Q: What does RPBE give for Si substituting for Al at the Σ5 (310)[001] symmetric tilt grain boundary in CsCl-type IrAl (one solute atom per 0.85 nm²) (remark: not checked against measurements)?
A: The segregation energy from a substitutional site in bulk IrAl (negative if bound) (most stable site) is -0.72 eV.